Computed values

Task: estimate the LDA (VWN) result for TaNbVN$_{3}$ (P3m1, No. 156).
Answer: density of states within about 0.4 eV of the Fermi level 0.191 states/eV per atom

Q: What does N12 give for the (100) face of Mn$_{3}$Ga$_{2}$Al$_{2}$ (C2/m, No. 12) (12.1 Å thick film)?
A: The density of states within about 0.2 eV of the Fermi level is 0.708 states/eV per atom, the spin polarisation near the Fermi level is -15.54 % and the largest spin moment on one atom is 3.043 μB.

Q: What does vdW-DF-C09 give for CrRuFeGe (R3m)?
A: The largest spin moment on one atom is 2.139 μB.

Task: estimate the DFT-HSE06 result for Ti13Mo13Si2C24 (P1) (far pair) (remark: doubtful: it includes the strain energy of another functional's geometry).
Answer: interaction energy of the pair (negative for attraction) -1.589 eV

Q: What does optPBE-vdW give for the (100) face of ordered Cd$_{0.4}$Zn$_{0.6}$S$_{0.8}$Se$_{0.2}$ (Imm2, No. 44) (7.9 Å thick film) (remark: doubtful: it includes the strain energy of another functional's geometry)?
A: The surface energy is 0.49 J/m².

Q: What does BLYP give for the (110) face of Y$_{2}$CoZn (P4/mmm, No. 123) (7.2 Å thick film)?
A: The largest spin moment on one atom is 0.001 μB.

Task: estimate the r2SCAN+rVV10 result for a Cu dopant on a Ni site (CuNi) in NbNi$_{3}$Se$_{4}$ (P$\bar{4}$3m, No. 215) (1 out of 12).
Answer: net spin moment of the cell 11 μB and largest spin moment on one atom 0.795 μB

Task: estimate the DFT-r2SCAN result for La$_{3}$IrSn$_{3}$Ge$_{2}$ (P$\bar{6}$2m, No. 189).
Answer: lattice constant a 7.729 Å, lattice constant c 4.378 Å, density 8.139 g/cm³, mean distance to the nearest neighbour 2.980 Å and shortest distance between two atoms 2.842 Å

Task: estimate the r2SCAN+SOC result for the (11-20) surface of BaSbAs (P3m1) (12.0 Å film) (remark: doubtful: it includes the strain energy of another functional's geometry).
Answer: surface energy 0.26 J/m²

Task: estimate the PET-OMAD-S (machine-learned potential) result for the (100) face of HfAuAg (P4/nmm, No. 129) (5.1 Å thick film).
Answer: surface energy 1.78 J/m²

Q: What does HISS give for the (110) face of half-Heusler HfRuSb (4.4 Å thick film)?
A: The work function is 4.09 eV.

Task: estimate the DFT-HSE06 result for neutral antisite As on the Te sublattice (AsTe) (site 1 of 2) in TlAsTe$_{2}$ (R3m, No. 160) (28-atom host supercell, chemical potentials taken from the elemental phases) (remark: doubtful: it includes the strain energy of another functional's geometry).
Answer: formation energy 0.87 eV

Task: estimate the r2SCAN+rVV10 result for L12 TaCo$_{3}$ (Pm$\bar{3}$m, No. 221).
Answer: density of states within about 0.4 eV of the Fermi level 0.790 states/eV per atom

Task: estimate the PET-MAD-S 1.6+D3(BJ) (machine-learned potential) result for a neutral Ga vacancy (site 4 of 5) in Ga5AlAs3Sb3 (Cm) (36-atom cell, from the pure elements).
Answer: formation energy 2.82 eV

Q: What does HSEsol+SOC give for TaW2MoN4 (P-6m2)?
A: The calculated band gap is 0.00 eV.

Task: estimate the DFT-PBEsol result for a P dopant on an As site (PAs) (site 3 of 4) in In$_{2}$Ga$_{2}$Al$_{3}$As$_{7}$ (Cm, No. 8) (1 out of 14).
Answer: substitution energy -0.17 eV

Q: What does DFT-PBEsol give for a slab cut parallel to the (110) plane of Sc$_{4}$PdIn$_{3}$ (roughly 9 angstroms thick, using the ordered phase's crystallographic axes, outermost indium atoms replaced by gallium)?
A: The mean distance to the nearest neighbour is 2.867 Å, the height between the outermost atoms is 6.997 Å and the distance from a replaced site to the nearest atom of the rest of the film is 2.914 Å.

Q: What does DFT-r2SCAN give for the (110) face of LaScZn$_{2}$ (P4/mmm, No. 123) (9.7 Å thick film) (remark: doubtful)?
A: The density of states within about 0.2 eV of the Fermi level is 1.000 states/eV per atom.

Q: What does DFT-PBEsol give for the (010) surface of Sc3Mn2PdGe3 (Amm2) (16.9 Å film) (remark: not the ground state)?
A: The magnetic moment is 0.59 μB per atom.

Q: What does MS-PBEl give for Zr$_{2}$O$_{2}$TeS (Cm, No. 8) (remark: doubtful: it includes the strain energy of another functional's geometry)?
A: The formation energy is -2.14 eV per atom.

Task: estimate the vdW-DF2 result for a Pb dopant on a Ti site (PbTi) in Ti$_{6}$O (C2/m, No. 12) (1 out of 24).
Answer: density of states within about 0.4 eV of the Fermi level 1.029 states/eV per atom

Q: What does DFT-r2SCAN give for an Ir dopant on a Hf site (IrHf) in tetragonal HfO$_{2}$ (1 out of 8)?
A: The net spin moment of the cell is 1 μB and the largest spin moment on one atom is 0.579 μB.

Q: What does r2SCAN-L give for Ir$_{3}$Rh (P6$_{3}$/mmc, No. 194)?
A: The calculated band gap is 0.00 eV.

Q: What does DFT-PBEsol give for the (010) face of ordered Sr$_{0.5}$Ca$_{0.5}$O$_{2}$ (C2/m, No. 12) (7.1 Å thick film)?
A: The ionization energy is 3.53 eV.

Q: What does DFT-PBEsol give for Cl substituting for Se in NpOSe (P4/nmm) (1 in 8) (remark: doubtful)?
A: The density of states within about 0.4 eV of the Fermi level is 1.682 states/eV per atom and the spin polarisation near the Fermi level is 99.38 %.

Q: What does DFT-HSE06 give for Tl$_{2}$VCl$_{3}$F$_{3}$ (Fmm2, No. 42)?
A: The calculated band gap is 2.08 eV.

Task: estimate the DFT-HSE06 result for a neutral Ti monovacancy (VTi) (14-fold site) in Ti$_{3}$Ru$_{4}$Al (Pmmm, No. 47) (calculated in a cell of 32 atoms).
Answer: density of states within about 0.4 eV of the Fermi level 0.388 states/eV per atom

Task: estimate the BLYP result for rhombohedral LaGaO$_{3}$.
Answer: calculated widest gap near the Fermi level 3.549 eV and calculated gap between filled and empty levels 3.549 eV
Experiment gives LaGaO3 (orthorhombic perovskite, Pnma) a band gap of 4.4 eV.

Task: estimate the SevenNet-l3i5 (machine-learned potential) result for stannite Cu$_{2}$HgGeTe$_{4}$ (I$\bar{4}$2m, No. 121).
Answer: bulk modulus 45 GPa

Task: estimate the r2SCAN+D3(BJ) result for Bi$_{3}$Sb$_{3}$O$_{3}$AsS$_{5}$ (Cmm2, No. 35) (middle dopant–dopant configuration).
Answer: lattice constant a 5.525 Å, lattice constant b 16.57 Å, lattice constant c 13.58 Å and shortest distance between the two As atoms 5.423 Å

Q: What does GW (G0W0@PBEsol) give for B$_{2}$CS (I$\bar{4}$2d, No. 122)?
A: The calculated smallest direct gap is 1.971 eV.

Q: What does r2SCAN+SOC give for an In dopant on a Zn site (InZn) in AuCu$_{2}$Zn (P4/mmm, No. 123) (1 out of 8)?
A: The substitution energy is 0.42 eV.